* CoF3 [Ibam]: r²SCANh net magnetic moment 0.00 μB per atom
* Sr3SiH2 [Pnma, orthorhombic]: r2SCAN meta-GGA volume 25.0 Å³ per atom
* half-Heusler TiPtGe [F-43m]: HSE06 hybrid DFT calculated least direct gap 2.55 eV
* PbCaTeO6 [P312, trigonal]: r2SCAN meta-GGA calculated band gap 2.31 eV
* BiYBa2O6 [R-3, rhombohedral]: HSE06 hybrid DFT calculated least direct gap 3.80 eV
* AlNaH4 [Cmcm, orthorhombic]: r2SCAN meta-GGA density 1.44 g/cm³, energy above competing phases 10 meV/atom, cohesive energy 2.53 eV/atom [measured: AlNaH4 (I41/a): density = 1.27 g/cm³ (powder, over 98% pure)]
* CaFeO2 [I41/amd]: r²SCAN+U spin polarisation of a current along its best direction 0.0 %, largest altermagnetic splitting 0.00 eV, mean altermagnetic splitting 0.000 eV, lead of the best altermagnetic order over the best other -1.1 meV per magnetic atom
* CsAg2BS3 [Pmmn]: r2SCAN meta-GGA volume 24.6 Å³ per atom